compound & space group & observed & method & remark & result \\
\hline
PbCaBa & Pnma & - & HSE06 & - & theoretical direct gap E$_{g}$^dir 0.66 eV; theoretical E$_{gap}$ with SO coupling 0.37 eV; theoretical direct band gap with SOC 0.43 eV \\
C$_{12}$H$_{13}$BN$_{8}$ & P2$_{1}$ & - & HSE06 & - & theoretical direct gap E$_{g}$^dir 5.17 eV; theoretical E$_{gap}$ with SO coupling 5.16 eV \\
C$_{14}$H$_{10}$O$_{6}$U & C2/m & - & HSE06 & - & theoretical direct gap E$_{g}$^dir 3.11 eV; theoretical E$_{gap}$ with SO coupling 3.03 eV; theoretical direct band gap with SOC 3.03 eV \\
Cu$_{2}$SrCs$_{2}$H$_{6}$ & R$\bar{3}$m & - & HSE06 & - & theoretical direct gap E$_{g}$^dir 2.98 eV; theoretical E$_{gap}$ with SO coupling 2.93 eV \\
Bi2PdO5 & Pnma & - & HSE06 & - & theoretical direct gap E$_{g}$^dir 1.38 eV; theoretical E$_{gap}$ with SO coupling 1.00 eV; theoretical direct band gap with SOC 1.38 eV \\
kieserite-type NiSeO$_{4}$·H$_{2}$O & - & - & HSE06 & - & theoretical direct gap E$_{g}$^dir 5.08 eV \\
C$_{7}$H$_{13}$N$_{3}$ & P$\bar{1}$ & - & HSE06 & - & theoretical direct gap E$_{g}$^dir 5.28 eV; theoretical E$_{gap}$ with SO coupling 5.20 eV \\
ZnSe (zinc selenide) & R3m & ZnSe (F-43m): band gap 2.82 eV, band gap 2.6 eV (300 K) & HSE06 & - & theoretical direct gap E$_{g}$^dir 2.45 eV; theoretical E$_{gap}$ with SO coupling 2.31 eV; theoretical direct band gap with SOC 2.31 eV \\
BaCoSiO$_{4}$ (barium cobalt orthosilicate) & P6$_{3}$ & - & HSE06 & - & theoretical direct gap E$_{g}$^dir 4.46 eV \\
LaPoF & P6$_{3}$/mmc & - & HSE06 & - & theoretical direct gap E$_{g}$^dir 1.29 eV; theoretical E$_{gap}$ with SO coupling 0.52 eV; theoretical direct band gap with SOC 0.52 eV \\
C$_{5}$H$_{8}$NO$_{3}$PS & P2$_{1}$/c & - & r²SCAN+rVV10 & - & theoretical direct gap E$_{g}$^dir 2.67 eV \\
C14H12F3NO4 & P-1 & - & HSE06 & - & theoretical direct gap E$_{g}$^dir 3.27 eV; theoretical E$_{gap}$ with SO coupling 3.23 eV \\
TbRb$_{2}$SbTe$_{4}$ & P2/m & - & HSE06 & 4f levels left out & theoretical direct gap E$_{g}$^dir 1.80 eV \\
Sb$_{2}$TeBr & R$\bar{3}$m & - & HSE06 & - & theoretical direct gap E$_{g}$^dir 0.28 eV; theoretical E$_{gap}$ with SO coupling 0.00 eV \\
GaBaLiSb$_{2}$ & I$\bar{4}$m2 & - & r²SCAN+rVV10 & - & theoretical direct gap E$_{g}$^dir 0.16 eV; theoretical E$_{gap}$ with SO coupling 0.00 eV \\
Rh$_{2}$BaF$_{12}$ & P$\bar{1}$ & - & HSE06 & - & theoretical direct gap E$_{g}$^dir 2.03 eV \\